Calculations on SrCd2TeO6 [R-3] with PBEsol yield a ΔHf of -1.55 eV/atom.

With PBEsol, we obtain for Ag₃AlIn₂Te₆ [C2] a ΔHf of -0.23 eV/atom.

With r²SCAN, we obtain for CaCu₂In [Fm3̄m] a ΔHf of -0.14 eV/atom.

Calculations on CsAuTe2Se [C2/c] with PBEsol yield a ΔHf of -0.41 eV/atom.

With LDA, we obtain for Y₂PtZn [Amm2] (remark: doubtful: it includes the strain energy of another functional's geometry) a ΔHf of -0.79 eV/atom.

With PET-MAD-S 1.6 (machine-learned potential), we obtain for TiGa [Cmcm] a ΔHf of -0.51 eV/atom.

With revTPSS, we obtain for Cs2KInBr3Cl [Pm] (remark: doubtful: it includes the strain energy of another functional's geometry) a ΔHf of -1.59 eV/atom.

Calculations on AuInSn [P42/mmc] with PBEsol yield a ΔHf of -0.21 eV/atom.

With BEEF-vdW, we obtain for ScAgCuSn [F-43m] a ΔHf of -0.25 eV/atom.

Calculations on LiSc₂BiO₆ [R3] with PBEsol yield a ΔHf of -2.40 eV/atom.

Calculations on Ag₉Li [P4/mmm] with HSE06 (remark: doubtful: it relaxed to a cell whose proportions differ from the given one's by over 8%) yield a ΔHf of -0.03 eV/atom.

Calculations on Ti₄CuInC₂ [P6̄m2] with HSE06 yield a ΔHf of -0.64 eV/atom.